Calculated properties

With r²SCAN+SOC + a Boltzmann size-effect model, we obtain for WAlB MAB phase (grain-boundary-free, perfectly rough surfaces (p = 0), orientationally averaged) (remark: not checked against measurements; its bulk resistivity comes from a calculation that missed its lab check) an electrical resistivity as a 5 nm thin film at 295 K of 73.6 μΩ·cm, an electrical resistivity as a 10 nm thin film at 295 K of 55.4 μΩ·cm, an electrical resistivity as a 20 nm thin film at 295 K of 45.5 μΩ·cm and an electrical resistivity as a 50 nm thin film at 295 K of 39.4 μΩ·cm. Calculations on an isolated neutral Mn–Y atom pair (spin-polarized (unrestricted), lowest state found) with scalar-relativistic ωB97M-V (remark: unlike r2SCAN's) yield a number of excess majority-spin electrons at a distance of 0.3 Å of 2, a number of excess majority-spin electrons at a distance of 0.35 Å of 0.00, a number of excess majority-spin electrons at a distance of 0.45 Å of 2, a number of excess majority-spin electrons at a distance of 0.5 Å of 0.00 and a number of excess majority-spin electrons at a distance of 2.2 Å of 4. With optB88-vdW//rev-vdW-DF2, we obtain for the reaction Ru(tmm)(CO)3* → Ru(CH2C(CH)CH2)(CO)3* + H* on Ru(0001) precovered with 3.1 tmm per nm² (1.59 nm² cell, tmm: trimethylenemethane) (remark: the same calculation in rev-vdW-DF2 missed its lab check on clean surfaces' barriers; it binds differently on the clean surface) a transition-state destabilisation relative to the clean surface, both energies referenced to the gas (positive = less stable) of 3.57 eV. Calculations on polar orthorhombic (Pca21) Hf0.5Zr0.5O2 with Ga on 6.25% of the cation sites and compensating vacancies on 1.56% of the O sites (clamped to the polar phase's (111) plane at -1% biaxial strain, in its own lowest orientation, one quasi-random Hf15Zr15Ga2O63 cell) with r²SCAN+rVV10 (remark: not checked against measurements) yield an energy above the polar Pca2_1 film of 0.0 meV per formula unit. Calculations on an O atom (bonded to 1 In, 1 Ga and 1 Zn; 3.04 Å from the defect) at interstitial H (charge -1; as a hydroxyl; nearest metals Zn at 2.5 Å, Ga at 2.5 Å, In at 2.7 Å, In at 2.8 Å and Ga at 3.0 Å) in amorphous In-Ga-Zn oxide (In:Ga:Zn = 3:2:1) with HSE06 on r²SCAN geometries (remark: such values missed their lab check; a learned potential made the glass; metals trap two of the electrons, and in HSE06 such forms are almost never as stable as charge +1; the sign means little, as η is near 1) yield a C_Q(¹⁷O) of -3.14 MHz. Calculations on perovskite SrTiO3 with 2 La for Sr and 2 Ga for Ti in 8 formula units (one quasi-random cell, stress-free, space group Cm, pseudocubic axes a ≤ b ≤ c) with GGA-PBEsol (remark: the same calculation in r2SCAN+rVV10 missed its lab check; functionals disagree on whether it's polar; the cell is polar, so this may be a frozen ferroelectric's response; omits the quantum motion that keeps real SrTiO3 non-polar) yield a soft-mode frequency (E ∥ a) of 59 1/cm, a soft phonon frequency for polarization along b of 27 1/cm, a soft-mode frequency along the c axis of 27 1/cm, a ratio of the soft-mode dielectric strength to the ionic permittivity along a of 0.82, a soft-mode fraction of the ionic dielectric tensor component ε_ion,bb of 0.18 and a fractional soft-mode contribution to ε_ion along c of 0.18. With r²SCAN-D4//ωB97X-D3(BJ), we obtain for the gas-phase dissociative ionization e⁻ + CoCl2(NCMe) → CoCl2⁺ + MeCN + 2 e⁻ (NCMe: acetonitrile) (remark: not checked against measurements) a 0 K thermochemical limit for the reaction of 10.89 eV. With PBEsol ΔSCF on r²SCAN+rVV10 geometries, we obtain for a Cl atom (in C2H5Cl3Mo; bonded to Mo; accepting an H bond from O) of the adsorbed product of the step O-MoCl4* + BEt3 → O-MoEtCl3* + BEt2Cl (earlier: MoCl5 binds at O-H and loses Cl as HCl) on (101)-oriented α-cristobalite SiO2 with a single-silanol surface concentration of 4.9 × 10¹⁴ cm⁻² (adsorption density 0.61 nm⁻²) (remark: its lab check passed, but had no case like this; the product may have lower forms) a BE(Cl 2p3/2) relative to E_vac of the surface prior to adsorption (single-line experimental calibration) of 205.23 eV. Calculations on gaseous SnMe2(NH2)2 (name: diamidodimethyltin) with CCSD(T)//ωB97X-D3(BJ) (remark: not checked against measurements; the ion is at best metastable) yield an electron affinity (adiabatic) of -0.33 eV and a vertical detachment energy (VDE) of the anion of 0.81 eV. Calculations on the gas-phase ion-pair formation e⁻ + Si(O)HMe → Si(O)Me⁺ + H⁻ + e⁻ with ωB97M-V//ωB97X-D3(BJ) (remark: not checked against measurements) yield a 0 K thermochemical limit for the reaction of 10.91 eV. Calculations on the reaction B-C + H2O → B-OH + H-C of one molecule with one B-C bond in amorphous SiBCN with 8% H (modelled as Si28B24N54C8H10) (at one 1.6 Å bond picked as typical, with the attacked B bonded to 2 N and 1 C, and the leaving C to 4 B at angles of 108°, 118° and 119° to the bond) with r²SCAN+rVV10 (remark: the glass is a bond-switching model; this glass's gap and easiest reactions may be those of defects) yield a ZPE correction to the energy of the reactant complex (relative to the isolated molecule and pristine glass) of 0.10 eV, a ZPE correction to the barrier measured from the separated reactants (free gas and empty glass) of -0.03 eV and a ZPE(products) − ZPE(free reactant molecule) − ZPE(empty glass) of 0.14 eV. Calculations on the reaction [C5H13O2Si]* + HfCp(NMe2)3 → NMe2* + [C5H13O2Si]Hf(C5H5)(NMe2)2* (HfCp(NMe2)3 = (cyclopentadienyl)tris(dimethylamido)hafnium) at a full inhibitor layer of trimethoxy(propyl)silane (bound by Si(nPr)(OMe)3 + H* → SiC5H13O2* + CH4O; 2.5 per nm²) on amorphous HfO2 with 6.7 OH per nm² (1.19 nm² cell, gas at 10 Pa) with transition-state theory on r²SCAN+rVV10 (remark: not checked against measurements; from a constrained structure, not a true saddle; one patch of a glass that a learned potential made; with estimated vibrations) yield an Arrhenius E_a of the reaction from the adsorbed state at 250 °C of 2.93 eV, a log10 of the pre-exponential factor for the reaction from the adsorbed state in s⁻¹ at 250 °C of 8.1, a common logarithm of the forward reaction rate coefficient (per second, from the adsorbed state) at 250 °C of -20.1 and a decadic logarithm of the reaction probability per incident molecule at 250 °C of -33.4. With ωB97M-V//PBE0-D3(BJ), we obtain for the gas-phase reaction GeHMe3 → GeHMe2 + Me a bond dissociation energy at 298 K (as an enthalpy) of 333.7 kJ mol⁻¹, a ΔG (298 K, 1 bar) of 283 kJ mol⁻¹, a ΔG (500 K, 1 bar) of 249 kJ mol⁻¹ and a ΔG (700 K, 1 bar) of 214 kJ mol⁻¹. With HSE06 ΔSCF on r²SCAN+rVV10 geometries, we obtain for a Cl atom (bonded to Hf) of intact adsorbed HfCl4 on bare, unpassivated (-111) surface of the monoclinic polymorph of ZrO2 (adsorption density 0.75 nm⁻²) (remark: not checked against measurements; partly dissociated, with a bond stretched by over 18%) a ΔBE(Cl 2p3/2) vs. Cl bonded to Hf in HfCl4(g) of -2.50 eV. With DFT-LDA, we obtain for ZrO2 in the antipolar Pbca structure with a cation-site Ce doping level of 6.25% (+1% biaxial strain relative to the polar phase's (001) plane, lowest-energy orientation for this phase, one Zr30Ce2O64 SQS cell) (remark: not checked against measurements) a minimum pseudocubic lattice parameter of 4.976 Å, an intermediate pseudo-cubic cell parameter of 5.094 Å and a max(a_pc, b_pc, c_pc) of 5.281 Å. Calculations on the etch step (*Si)SiH3 + HCl(g) → *SiH + SiH3Cl(g) (HCl breaking the last Si-Si back bond) on Si(111), with one H on each top Si atom (1.15 nm² cell) with r²SCAN+rVV10 (remark: this method missed its lab check on barriers) yield an intrinsic activation energy (relative to the adsorbed reactant) of 1.35 eV, a transition state energy with respect to the separated reactants of 1.21 eV, a backward barrier from the adsorbed product state of 1.99 eV and an effective activation energy E_a,eff (largest uphill climb from any state to a later one, desorption included) of 1.35 eV. Calculations on the gas-phase dissociation SiH3(OAc)⁺ (in loosely held pieces) → SiH2(OAc) + H⁺ with ωB97M-V//ωB97X-D3(BJ) (remark: not checked against measurements) yield a dissociation energy at 0 K of 7.59 eV. Calculations on the reaction CoCp2 → CoC5H5* + C5H5* (CoCp2 = bis(cyclopentadienyl)cobalt) on clean Cu(111) surface (0.88 nm² supercell) with r²SCAN+rVV10 yield an atoms-in-molecules (AIM) charge of the reacting Cu atom at the transition state of 0.10 e and an atoms-in-molecules (AIM) charge of the reacting Co atom at the transition state of 0.73 e. Calculations on dissociation of adsorbed SiF2I2 into SiFI2* and F* on Si-terminated NbSi2(10-12) with rev-vdW-DF2 (remark: not checked against measurements) yield a Δ_rE for separately adsorbed species of -0.83 eV. Calculations on the second transition state of Si-O bond rupture in the wet etching of SiO2 by aqueous OH⁻ (cluster model Si(OH)2F-OSi(OH)3) (1 further explicit water, etchant at 1 mol/L, associative path; at this point: Si-O breaks) with B3LYP-D4/C-PCM yield a distance between the central Si and the leaving O of 2.322 Å and an absolute value of the imaginary frequency of 141 1/cm. Calculations on Zn-site Ru in zinc telluride (ZnTe) with r²SCAN+rVV10 with HSE06 band edges yield a lowest stable charge state q of -1 e. With r²SCAN-D4/SMD//B3LYP-D4, we obtain for the aqueous cleavage of the Si-O bond of Si(OH)3-OH by two HF (associative route in 1 M pre-associated etchant with 3 extra explicit solvent waters) (remark: this method missed its lab check) a Gibbs free energy of association of the separated reactants into the reactant complex at 25 °C of 15.5 kJ mol⁻¹, a relative Gibbs energy of TS1 (Si-F bond forming and H transfer, 25 °C, separated reactants taken as zero) of 49.5 kJ mol⁻¹, a Gibbs free energy of the first intermediate (adduct) relative to the separated reactants at 25 °C of 22.9 kJ mol⁻¹, a ΔG(TS2, 3 H transfers) vs. separated reactants at 25 °C of 25.8 kJ mol⁻¹, a ΔG(separated reactants → adduct Int2) at 25 °C of 18.7 kJ mol⁻¹ and a free energy of the third transition state (Si-O bond breaking) with respect to the isolated reactants at 25 °C of 23.5 kJ mol⁻¹. Calculations on the gas-phase dissociative ionization e⁻ + YCl2(OEt) → YCl2 + OEt⁺ (rearranged) + 2 e⁻ with r²SCAN-D4//ωB97X-D3(BJ) (remark: not checked against measurements) yield a 0 K thermochemical limit for the reaction of 11.28 eV. Calculations on Ti(CH3)2Cp adsorbed on Si-terminated C49-TiSi2(021) (axes a < c < b) with RPBE//rev-vdW-DF2 (remark: the same calculation in rev-vdW-DF2 missed its lab check) yield a reaction energy of formation from solid titanium, gaseous CH4 and gaseous H2 of 7.04 eV.